Formula	Space group	Functional	Formation energy [eV per atom]
Y5Ni2Tl	I4/mcm	DFT (r2SCAN)	-0.34